One Ar atom in glassy Ga2O3 was studied in rev-vdW-DF2 on r2SCAN+rVV10 geometries (remark: not checked against measurements; a learned potential made the glass), where its incorporation energy at the lowest-energy site (relative to the isolated gas species, negative if bound, median of 5 supercells) equals 0.94 eV. An O atom (bonded to 2 In and 2 Zn at 1.91 to 2.18 Å) in a-InZnO (In:Zn = 2:1) (defect-free, quenched sample 4) was studied in r2SCAN with semicore states (remark: such values missed their lab check; a learned potential made the glass), where its C_Q (e²qQ/h) of ¹⁷O equals 1.76 MHz. Within rev-vdW-DF2, the band of the antisymmetric N-H stretch of NH2 bonded to two Hf (3 modes per cell) at the reacting site before the step N-H* + HfCl4 → N-HfCl3* + HCl on aminated monoclinic HfO2(001), with 3.8 bridging NH2 and 3.8 bridging OH per nm² (1.1 nm² cell) (remark: not checked against measurements) is found to have a per-cell infrared absorption intensity for light polarized normal to the surface of 3.7 km/mol. indium-doped zinc blende ZnO, 12.5% of cation sites, with vacancy compensation on 6.25% of cation sites (stress-free, one quasi-random Zn39In6O48 cell) was studied in r2SCAN (remark: not checked against measurements), where its a-axis lattice constant equals 4.576 Å. Within PBEsol ΔSCF on r2SCAN+rVV10 geometries, a Sn atom (bonded to 4 N, and to N of the surface) of intact adsorbed Sn(NMe2)4 on bare cubic TaN(100), distorted (coverage 0.65 per nm²) (remark: not checked against measurements; the thin slab distorts; the surface is metastable, as it has a lower form; the slab is probably too thin, so it may be 0.4 eV off; at best metastable, as a reacted form is lower) is found to have a core-level Sn 3d5/2 binding-energy shift (relative to Sn bonded to 4 N in gaseous Sn(NMe2)4, after adding the adsorbate-free surface's work function) of -1.40 eV. Co lattice sites left vacant at random in Co2Si (Pnma) (6.2 per 100 lattice sites, or 9% of the Co sites, begun with parallel moments) was studied in PBEsol, where its typical nearest-neighbour Si–Si separation equals 2.96 Å, its typical separation of Si from its nearest Co neighbour equals 2.25 Å and its typical nearest-neighbour Co–Co separation equals 2.43 Å. c-[C(C(CH)(CH3))CHCHC(CH3)(O)CHCH]* → c-[C(C(CH)(CH3))CCHC(CH3)(O)CHCH]* + H* on Ru(10-11) was studied in rev-vdW-DF2 (remark: this method missed its lab check), where its activation barrier relative to the adsorbed reactant equals 0.36 eV. lithium and silicon co-doped GaN, hexagonal BN-like polymorph with planarity enforced, 4.17% and 8.33% of cation sites respectively (stress-free, one quasi-random Ga42Si4Li2N48 cell) was studied in r2SCAN+rVV10, where its mean Bader net atomic charge on gallium equals 1.71 e, its mean Bader net atomic charge on silicon equals 3.13 e, its mean Bader net atomic charge on lithium equals 0.88 e and its mean Bader net atomic charge on nitrogen equals -1.79 e. An O atom (in C5H3F6O2; bonded to H and C; donating an H bond to O) of reacted hexafluoroacetylacetone (enol) (turned into C5H3F6O2 (with H from the slab, on Si)) on H–Si(110) (one Si–H bond per top-layer atom) (coverage 0.80 per nm²) was studied in HSE06 ΔSCF on r2SCAN+rVV10 geometries (remark: not checked against measurements; other products may be lower), where its core-level O 1s binding-energy shift relative to O bonded to H and C in gaseous Hhfac equals -2.03 eV. thermal ALD of Ir on Ir(100) from Ir(acac)3, then O2, then H2 (doses: 10 Pa for 2 s then 100 Pa for 10 s then 100 Pa for 10 s, with 5 s purges, acac: acetylacetonate) was studied in a mean-field microkinetic model on optB88-vdW//rev-vdW-DF2 (worse than guessing on published processes) (remark: this model missed its lab check; the model has no sink for the precursor's carbon, so any that stays limits growth; saturation is unsure, as dense layers rebuild the surface), where its T_low of the atomic layer deposition window, scanned from 50 to 400 °C equals 75 °C. the aqueous conversion of [Fe(C5H8NO4)(OH)(H2O)3]⁺ (octahedral, sextet, ligand bound by 1 amine N and 1 carboxyl O, protonated at carboxyl O) to [Fe(C5H8NO4)(OH)(H2O)3]⁺ (octahedral, sextet, ligand bound by 2 carboxyl O, protonated at amine N) (ligand, in any protonation state: L-glutamate) was studied in PBE0-D3(BJ)/SMD//B3LYP-D4 with no outer waters (remark: not checked against measurements), where its standard-state Gibbs free energy change (25 °C) equals 3.2 kJ mol⁻¹. Within r2SCAN with a full core hole, an O atom (neighbours Zn at 2.02 Å (which has 5 O), Zn at 2.13 Å (5 O), In at 2.17 Å (5 O), In at 2.19 Å (5 O); 2.45 Å from the defect) at an O vacancy (charge 0; the missing O was bonded to 2 In and 3 Zn; nearest metals Zn at 2.0 Å, In at 2.0 Å, Zn at 2.1 Å, In at 2.2 Å and Zn at 2.5 Å) in a-InZnO (In:Zn = 1:2) (1 eV broadening, energy scale calibrated to ZnO's measured peak) (remark: not checked against measurements; a learned potential made the glass; it may ionize in a larger cell) is found to have an absolute height of the 1st of 2 peaks in the oxygen K-edge absorption spectrum of 1.03 Mb and a σ_abs at O K-edge peak 2 of 2 of 0.72 Mb. gaseous La(iPrCp)2 (name: bis(isopropylcyclopentadienyl)lanthanum) was studied in binary-encounter-Bethe (BEB) theory on G0W0 levels//ωB97X-D3(BJ) (remark: not checked against measurements), where its total electron impact ionisation cross-section at 50 eV equals 49.6 Å², its total electron impact ionisation cross-section at 70 eV equals 51.1 Å², its total electron impact ionisation cross-section at 100 eV equals 48.7 Å², its total electron impact ionisation cross-section at 200 eV equals 37.6 Å², its total electron impact ionisation cross-section at 500 eV equals 21.6 Å² and its total electron impact ionisation cross-section at 1000 eV equals 13.0 Å². Within rev-vdW-DF2//r2SCAN+rVV10, a freestanding WS2 monolayer with adsorbed C2H4 (coverage 0.72 per nm², intact) (remark: not checked against measurements) is found to have an energy of adsorption, negative when adsorption is favorable of -0.19 eV. Within RPBE//rev-vdW-DF2, MoF5* + Si* → MoF4* + SiF* at the Si-terminated (110) facet of Mo3Si with 8.9 Si per nm² already preadsorbed (1.35 nm² cell) (remark: only an estimate, as no saddle converged) is found to have an E_a relative to separately adsorbed reactants of 0.19 eV. A Zn atom (bonded to 5 O; 3.85 Å from the defect) at interstitial H (charge -1; as a hydroxyl; nearest metals Zn at 2.6 Å, In at 2.7 Å, Ga at 2.8 Å, In at 2.9 Å and In at 2.9 Å) in amorphous In-Ga-Zn oxide (In:Ga:Zn = 5:1:6) was studied in r2SCAN (remark: such values missed their lab check; a learned potential made the glass; it may ionize in a larger cell; metals trap two of the electrons, and in HSE06 such forms are almost never as stable as charge +1), where its ⁶⁷Zn NMR quadrupolar coupling parameter C_Q equals 22.1 MHz and its electric field gradient asymmetry parameter equals 0.41. AlN(10-10) with one OH on each top Al and one H on each top N, after 4.3 OH per nm² are replaced by Br (0.93 nm² cell) was studied in HSE06//r2SCAN+rVV10 (remark: the starting surface has a lower form), where its E_VBM − E_vac for the upper half of the slab equals -7.04 eV and its LUMO level of the upper half of the slab relative to vacuum equals -2.10 eV. Within HSE06 ΔSCF, a Si atom (bonded to 3 O at 1.61 to 1.65 Å and 1 C at 1.82 Å; 1.3 Å from the defect's centre; 0.4 Å into the amorphous SiO2 from the interface) at a Si vacancy (charge -2; 0.7 Å into the 4H-SiC from the interface) in a stack of SiO2 on a 4H-SiC(11-20) substrate (remark: atoms' shifts narrowly missed their lab check; one small model of the interface; atoms move off their sites; not converged with the cell's size; the frozen core made Si's shifts 12% too large in test molecules; includes this model's interface dipole) is found to have a Si 2p BE shift (reference: mean peak position inside defect-free 4H-SiC) of 0.41 eV. Within r2SCAN, a freestanding nanowire (growth direction [100], diameter 0.94 nm) of RhSi (Pnma) (28 atoms per repeat, as Rh14Si14, 300 K, current along the wire, by projection on atomic spheres) (remark: partly reconstructed from the ideal cut; very sensitive to the Fermi level) is found to have a ballistic conductance projected onto the under-coordinated atoms, normalised to the total of 80.0 %. Al(N(CH3)2)2(MeCp) adsorbed on Al-terminated D023-ZrAl3(110) was studied in RPBE//rev-vdW-DF2 (remark: the same calculation in rev-vdW-DF2 missed its lab check), where its E_ad (negative = bound) equals -1.01 eV and its formation energy referenced to solid Al and gas-phase CH4, NH3 and H2 equals 10.63 eV. Within HSE06, H_i near the Al2O3/Al0.25Ga0.75N(0001) interface (0.9 Å into the Al0.25Ga0.75N from interface 2, the N face, (000-1), of Al0.25Ga0.75N against Al2O3, bonded to 1 N at charge +1, bonded to 2 Al at charge -1) (remark: one site in one model; the H stays a proton, with its electrons on the stack's own atoms; its depth differs with its charge; this method missed its lab check) is found to have an effective U for charge state 0 of -2.79 eV. Al on the Si site complexed with antisite N on the O sublattice in Si2N2O (Cmc21) (charge 0, spin 1, about C1 symmetry) was studied in PBEsol on HSE06 geometries (remark: such values missed their lab check; not corrected for spin contamination), where its spin-spin contribution to the zero-field splitting D equals 30364 MHz and its magnitude of the zero-field splitting parameter E (spin-spin contribution only) equals 219 MHz. *Mo(OH)Cl4 → *MoCl4 + *OH on the Si-terminated (110) facet of Mo5Si3 was studied in harmonic transition-state theory on r2SCAN+rVV10//rev-vdW-DF2 (remark: the same calculation in rev-vdW-DF2 missed its lab check on barriers; a bond is so stretched that an adsorbate may be little more than its pieces), where its log10 k_b (s⁻¹ per site, unit coverages) at 300 °C equals 6.5. Within r2SCAN, an extra La atom in amorphous NbN (relaxed from the largest voids, mean over sites) (remark: not checked against measurements; a learned potential made the glass; an estimate, as the glass settled further at some sites) is found to have a dissolution energy relative to bulk La of -0.22 eV. Zn on Ge's site in rutile GeO2 (P42/mnm) (charge 0, spin 1, about Cs symmetry, nucleus: O with 2 Ge at 1.82 to 1.87 Å and 1 Zn at 1.94 Å, 2.52 Å from the atom with the most spin) was studied in PBEsol on HSE06 geometries (remark: another electronic state than HSE06's), where its isotropic part of the ¹⁷O hyperfine tensor equals -11.5 MHz, its uniaxial hyperfine constant b of the oxygen-17 nucleus (A∥ = a + 2b) equals -8.10 MHz, its eQV_zz/h at the ¹⁷O nucleus equals 7.49 MHz and its atomic spin population (Voronoi partitioning) equals 0.144 electrons. An O atom (bonded to 2 Ga and 1 Zn; 3.32 Å from the defect) at interstitial H (charge +1; as a hydroxyl; nearest metals Ga at 2.5 Å, Zn at 2.5 Å, Zn at 2.6 Å, In at 2.8 Å and Ga at 3.0 Å) in amorphous indium gallium zinc oxide with an atomic ratio of In:Ga:Zn = 1:2:1 was studied in LAK on r2SCAN geometries (remark: such values missed their lab check; a learned potential made the glass), where its C_Q (e²qQ/h) of ¹⁷O equals 4.39 MHz. Within r2SCAN, interstitial C in Nb2N (P-31m) (another low site, C takes a site of N and pushes that atom out, C next to 6 Nb and 1 N, host N displaced off the lattice sites, 0.14 Å from the nearest ideal N site) (remark: rough, from a coarse k-mesh) is found to have an Ω_rel of 4.0 Å3. Within ωB97M-V//r2SCAN+rVV10, HI adsorbed on the clean m-ZrO2(-111) surface (coverage 0.75 per nm², intact) (remark: not checked against measurements; at best metastable, as a reacted form is lower in r2SCAN+rVV10) is found to have an energy of adsorption, negative when adsorption is favorable of -0.56 eV. Within rev-vdW-DF2, the band of the Ru-C stretch of C bonded to O and Ru (mixed with the skeletal bend at C bonded to O and Ru; skeletal bend at Ru bonded to six C and O; one mode per cell) at the reacting site after the step Ru(chd)(CO)3 → Ru(chd)(CO)2* + CO (chd = 1,3-cyclohexadiene) on OH-terminated α-Al2O3(0001) with 15.3 bridging OH nm⁻² (1.4 nm² cell) (remark: not checked against measurements; the product may have lower forms) is found to have a per-cell infrared absorption intensity for light polarized normal to the surface of 0.7 km/mol. Within HSE06, K in an interstitial position in Ga3AlP4 (P-43m) (an ordered alloy) (remark: the carriers may be the host's own; a lower state may be missing; a further charge may be stable; this method missed its lab check) is found to have a sole stable charge state of 1 e. The etch step *InBr + Br2(g) → *InBr-Br + Br (on 1 P), where Br is shared with In (Br2 splitting its Br-Br bond; once the site has reacted with 1 Br2) on pristine InP(110) surface (1.47 nm² cell) was studied in r2SCAN+rVV10 (remark: not checked against measurements; a higher saddle may lie on the way; a lower path may exist; the saddle covers only a later part of the step; the saddle covers only part of the step), where its backward reaction barrier equals 0.07 eV. An O vacancy complexed with H in an interstitial position in zircon (ZrSiO4) (charge -2, spin 1/2, about C1 symmetry, nucleus: Si with 3 O at 1.70 to 1.72 Å, 2.75 Å from the atom with the most spin) was studied in PBEsol on HSE06 geometries (remark: the isotropic part lacks core polarization), where its Fermi-contact hyperfine coupling a for silicon-29 equals 28.3 MHz and its axial spin-dipolar term b of the ²⁹Si A-tensor (A∥ = a_iso + 2b) equals -4.48 MHz.